| formula | symmetry | system | functional | remark | effective activation energy for diffusion via Ir vacancies along the b axis at 300 °C (formation + migration) [eV] | effective activation energy for diffusion along b via the Si antisite-vacancy pair at 300 °C (formation + migration) [eV] | Q_eff for b-axis diffusion via divacancies at 300 °C, E_f + E_m [eV] |
|---|---|---|---|---|---|---|---|
| orthorhombic IrSi | No. 62 | Si excess of 0.2 at.% | RPBE + dilute-defect thermodynamics | the same calculation in r2SCAN missed its lab check on diffusion in compounds; the perfect crystal would probably distort at 0 K; a lower path may exist; the crystal distorts easily, so it may depend on the cell; may not be converged with the cell's size | 2.83 | 2.25 | 4.24 |